Q: What does r²SCAN+rVV10 give for a PbTi<sub>2</sub>SnO<sub>6</sub>(021) slab (P1, no. 1)?
A: The E<sub>surf</sub> is 0.69 J/m^2.

Q: What does r2SCAN give for CaPt3 (Pm-3m)?
A: The density ρ is 15.43 g cm⁻³, the energy relative to competing phases is 191 meV atom⁻¹, the atomization energy per atom is 5.41 eV per atom and the D(E<sub>F</sub>) is 1.00 per eV per atom.